Calculated properties

Compound  Symmetry  Theory  Remark  Formation energy per atom [eV atom⁻¹]
K2H6GeO6  R-3  DFT (LDA)  doubtful: it includes the strain energy of another functional's geometry  -1.6
Na<sub>2</sub>TeCl<sub>2</sub>Br<sub>4</sub>  I4/m  DFT-HSE06  doubtful: it relaxed to a cell whose proportions differ from the given one's by over 8%  -1.0
Rh<sub>2</sub>CuTi<sub>3</sub>  P4/mmm  DFT-HSE06  -  -0.6
Mn<sub>2</sub>DyGeSi  I4mm  SevenNet-0 (machine-learned potential)  -  -0.6